DFT-PBEsol predicts that the band of the bend of GeH bonded to Ge and two Si (2 modes per cell) at the reacting site before the step Br* + H* → HBr(g) (at the two atoms of one dimer (Ge-Br and Ge-H)) on otherwise H-terminated Si(001)-2×1 (A_cell = 2.4 nm²) (remark: not checked against measurements; rough, from few k-points) has an IR intensity per cell summed over both in-plane directions of 610 km/mol.

r2SCAN+rVV10 predicts that perovskite CaTiO3 with 6 Pb for Ca in 8 formula units (one quasi-random cell, stress-free) (remark: not checked against measurements; functionals give different forms of the perovskite cell) has an energy with respect to 0.25 CaTiO3 + 0.75 PbTiO3 in their perovskite phases of 66.0 meV per formula unit.

PBEsol on rescaled r2SCAN geometries gives Ta4N3 (I4/mmm, tetragonal) an E_f of -1.10 eV/atom.

r2SCAN on r2SCAN+rVV10 geometries gives a surface Ni atom (bonded to 5 Si, and to Ti of the adsorbate; 0.1 Å below the adsorbate-free surface's top heavy atom) beside reacted TiBr4 (split into Br3Ti (on Ni and Si) and Br (on Si)) on bare NiSi(010), in the setting Pnma, whose b is the shortest axis (coverage 0.89 per nm²) (remark: the thin slab distorts; the surface is metastable, as it has a lower form; other products may be lower) a Bader charge on Ni in the ground state of -0.50 e and a final-state partial charge on Ni from Bader analysis, including the charge of the core hole of -0.15 e.